With GGA-PBEsol, we obtain for LiHfIrSi (lithium hafnium iridium silicide) in F-43m, #216 (remark: without LO-TO splitting) a maximum zone-center phonon frequency (no LO-TO splitting) of 433 cm-1. With GGA-PBEsol, we obtain for Na2HfCl4Br2 in I4/m, #87 (remark: doubtful) a directionally averaged hole effective mass (harmonic mean) of 2.029 m0. With GGA-PBEsol, we obtain for KGaSbH in R3m, #160 a cell volume per atom of 25 Å³/atom. With SevenNet-0 (machine-learned potential), we obtain for intermetallic IrRh2Pt in I-4m2, #119 a c44 of 94.17 GPa, a Poisson's ratio (Voigt–Reuss–Hill average) of 0.388, a polycrystalline longitudinal elastic wave velocity vl of 4.505 km s⁻¹, a polycrystalline transverse sound velocity of 1.928 km s⁻¹ and a Debye temperature from elastic constants of 264.9 K.